Computed values

crystal & system & functional & remark & length of the N atom's shortest bond, to O (charge state +4) [Å] & intrinsic atomic orbital (IAO) charge of the N atom (charge state +4) [e] & largest Hirshfeld spin of one atom, on N (charge state +4) [μB] \\
\hline
an O vacancy with added N near the interface of amorphous Al2O3 on amorphous InGa3Zn2O8 & 0.8 Å into the amorphous InGa3Zn2O8 from interface 2 & HSE06 hybrid DFT & one site in one model; the passivant doesn't stay bonded at the defect & 1.323 & 0.13 & 0.63 \\